{"compound": "amorphous In-Ga-Zn-O (In:Ga:Zn = 5:1:3)", "system": "Zn atom (bonded to 4 O; 3.63 Å from the defect) at an O vacancy holding one H (charge +1; as H on metal; the missing O was bonded to 2 In, 1 Ga and 1 Zn; nearest metals Ga at 2.0 Å, In at 2.3 Å, In at 2.5 Å, Zn at 2.5 Å and In at 3.4 Å)", "method": "DFT (r2SCAN)", "remark": "such values missed their lab check; a learned potential made the glass", "quadrupole coupling C_Q of ⁶⁷Zn [MHz]": 27.6, "field-gradient asymmetry η": 0.80}
{"compound": "clean Cu(111)", "system": "reaction HfCl4 → HfCl3* + Cl* at a full inhibitor layer of 2,2,6,6-tetramethyl-3,5-heptanedione (enol) (bound by Hthd → C11H19O2* + ½ H2; 1.3 per nm²), less one molecule per cell,, 1.48 nm² supercell, gas pressure 10 Pa", "method": "transition-state theory on rev-vdW-DF2//r2SCAN+rVV10", "remark": "not checked against measurements; with estimated vibrations", "Arrhenius activation energy of the reaction from the adsorbed state (250 °C) [eV]": 0.18, "log10 of the rate constant of the reaction from the adsorbed state in s⁻¹ (250 °C)": 11.4, "log10 of the reverse rate constant in s⁻¹ (250 °C)": 11.5, "log10 of the forward rate per site in s⁻¹, ignoring the reverse reaction (250 °C)": 4.1}